First-principles data

## missing Si atom near the SiO₂/4H-SiC(1-100) interface, distance to interface 1: 1.9 Å, within 4H-SiC, site coordination: 4 C
hybrid DFT (HSE06) results
remark: one site in one model; the defect moves or rebonds away from this site; its rebonding leaves an atom further out short of a bond; this method missed its lab check
C-13 Fermi contact hyperfine constant A_iso of the most spin-polarized atom, charge state +1: 114.6 MHz